Computed values

La7LuTa8O8N16 (Cm, monoclinic), (100) surface
functional: r²SCAN
specific surface energy: 1.49 J/m^2

PrNiBi2 (P4/nmm, tetragonal), (102) surface, spin-unpolarized
functional: r²SCAN
specific surface energy: 0.75 J/m^2

Sr17MnCu18P18 (P3m1, trigonal), (11-20) surface
functional: r²SCAN
specific surface energy: 0.92 J/m^2

Ta4V9 (R-3m, rhombohedral), (11-26) surface
functional: r²SCAN
specific surface energy: 2.72 J/m^2

YPt4In4 (P63/mmc, hexagonal), (10-10) surface
functional: r²SCAN
specific surface energy: 1.20 J/m^2

Fe8Al (I4/mmm, tetragonal), (211) surface
functional: r²SCAN
specific surface energy: 2.48 J/m^2

LiScTe2 (P-3m1, trigonal), (10-13) surface
functional: r²SCAN
specific surface energy: 0.38 J/m^2

YRh3 (P63/mmc, hexagonal), (11-22) surface
functional: r2SCAN+rVV10
specific surface energy: 2.38 J/m^2

Na3LiGa4Se6 (C2/m, monoclinic), (021) surface
functional: r2SCAN+rVV10
specific surface energy: 0.49 J/m^2

Hg8Cd3CrTe12 (P1, triclinic), (010) surface
functional: r2SCAN+rVV10
specific surface energy: 0.29 J/m^2

CaMg7Cd24Te32 (Fmm2, orthorhombic), (113) surface
functional: r²SCAN
specific surface energy: 0.42 J/m^2

Fe7Ni2 (P-3m1, trigonal), (11-20) surface
functional: r²SCAN
specific surface energy: 2.38 J/m^2

Mg2BN2Cl (C2/c, monoclinic), (001) surface
functional: r²SCAN
specific surface energy: 0.63 J/m^2

Hf2Ag (I4/mmm), (001) surface
functional: r²SCAN
specific surface energy: 1.46 J/m^2

RbBaAg2Te4 (I4mm), (105) surface
functional: r²SCAN
remark: perhaps lowered by a distortion
specific surface energy: 0.31 J/m^2

γ-ZrNiH3, (011) surface, spin-unpolarized
functional: r²SCAN
specific surface energy: 1.47 J/m^2

Zr2Se2S (P21/m), (10-1) surface
functional: r2SCAN+D4
specific surface energy: 0.35 J/m^2

ZrS5 (Cmcm), (010) surface
functional: r2SCAN+D4
specific surface energy: 0.12 J/m^2

Na2CuAl2 (R-3m, rhombohedral), (0001) surface
functional: r²SCAN
specific surface energy: 0.19 J/m^2

YCu4Si3 (P4/mmm, tetragonal), (101) surface
functional: r²SCAN
specific surface energy: 1.43 J/m^2

Pd5Zn2As (Pbam, orthorhombic), (100) surface
functional: r²SCAN
specific surface energy: 1.19 J/m^2

BaNiZn2 (Cmcm, orthorhombic), (041) surface, spin-unpolarized
functional: r²SCAN
specific surface energy: 0.76 J/m^2

Nb3Ni3Ga2 (Cmcm, orthorhombic), (110) surface, spin-unpolarized
functional: r²SCAN
specific surface energy: 2.28 J/m^2

cubic perovskite RbPaO3, (310) surface
functional: r2SCAN+rVV10
specific surface energy: 1.21 J/m^2